Computed values

According to r2SCAN+rVV10, TlRhF6 (C2/m) has an average QTAIM atomic volume of Tl of 15.3 Å³, an average QTAIM atomic volume of Rh of 11.8 Å³ and an average QTAIM atomic volume of F of 13.2 Å³.

At the r2SCAN+rVV10 level, La6Te3SeS2 (C2/m) shows an average QTAIM atomic volume of La of 24.0 Å³, an average QTAIM atomic volume of Te of 41.5 Å³, an average QTAIM atomic volume of Se of 32.1 Å³ and an average QTAIM atomic volume of S of 28.8 Å³.

At the r2SCAN meta-GGA level, Ti2Nb4Al3C3 (C2/c) shows an average QTAIM atomic volume of Ti of 9.9 Å³, an average QTAIM atomic volume of Nb of 14.8 Å³, an average QTAIM atomic volume of Al of 19.3 Å³ and an average QTAIM atomic volume of C of 11.5 Å³.

According to r2SCAN meta-GGA, Ca4SiN4 (P21/c) has an average QTAIM atomic volume of Ca of 13.2 Å³, an average QTAIM atomic volume of Si of 3.7 Å³ and an average QTAIM atomic volume of N of 19.3 Å³.

At the r2SCAN+rVV10 level, RbKH2Br4 (I422) shows an average QTAIM atomic volume of Rb of 27.1 Å³, an average QTAIM atomic volume of K of 22.4 Å³, an average QTAIM atomic volume of H of 3.9 Å³ and an average QTAIM atomic volume of Br of 41.7 Å³.

At the r2SCAN meta-GGA level, ScOs2 (P63/mmc) shows an average QTAIM atomic volume of Sc of 10.3 Å³ and an average QTAIM atomic volume of Os of 19.6 Å³.

According to r2SCAN meta-GGA, La6In5Al (Immm) has an average QTAIM atomic volume of La of 26.3 Å³, an average QTAIM atomic volume of In of 35.0 Å³ and an average QTAIM atomic volume of Al of 32.9 Å³.

According to r2SCAN+rVV10, Co5PdTe12 (C2/m) has an average QTAIM atomic volume of Co of 12.0 Å³, an average QTAIM atomic volume of Pd of 17.7 Å³ and an average QTAIM atomic volume of Te of 28.7 Å³.

According to r2SCAN meta-GGA, Ti6SnSb (Amm2) has an average QTAIM atomic volume of Ti of 14.3 Å³, an average QTAIM atomic volume of Sn of 28.3 Å³ and an average QTAIM atomic volume of Sb of 28.9 Å³.

At the r2SCAN+rVV10 level, Ag2ICl6 (C2/c) shows an average QTAIM atomic volume of Ag of 17.9 Å³, an average QTAIM atomic volume of I of 30.7 Å³ and an average QTAIM atomic volume of Cl of 29.0 Å³.

According to r2SCAN+rVV10, C28H24N4O14S6 (P-1) has an average QTAIM atomic volume of C of 9.7 Å³, an average QTAIM atomic volume of H of 5.0 Å³, an average QTAIM atomic volume of O of 16.1 Å³, an average QTAIM atomic volume of N of 7.3 Å³ and an average QTAIM atomic volume of S of 20.3 Å³.

At the r2SCAN meta-GGA level, La2Ag3Sn6 (Cmcm) shows an average QTAIM atomic volume of La of 24.1 Å³, an average QTAIM atomic volume of Ag of 22.0 Å³ and an average QTAIM atomic volume of Sn of 28.5 Å³.

According to r2SCAN+rVV10, La3C2Br3 (C2221) has an average QTAIM atomic volume of La of 22.6 Å³, an average QTAIM atomic volume of C of 15.4 Å³ and an average QTAIM atomic volume of Br of 37.2 Å³.

According to r2SCAN meta-GGA, FeRh4In3 (P4/mmm) has an average QTAIM atomic volume of Fe of 10.5 Å³, an average QTAIM atomic volume of Rh of 17.6 Å³ and an average QTAIM atomic volume of In of 14.9 Å³.

At the r2SCAN meta-GGA level, Y5CoIn2 (Pbam) shows an average QTAIM atomic volume of Y of 19.6 Å³, an average QTAIM atomic volume of Co of 34.4 Å³ and an average QTAIM atomic volume of In of 40.3 Å³.

At the r2SCAN meta-GGA level, K4AmNb5O15 (C2/m) shows an average QTAIM atomic volume of K of 15.7 Å³, an average QTAIM atomic volume of Am of 18.8 Å³, an average QTAIM atomic volume of Nb of 9.2 Å³ and an average QTAIM atomic volume of O of 12.9 Å³.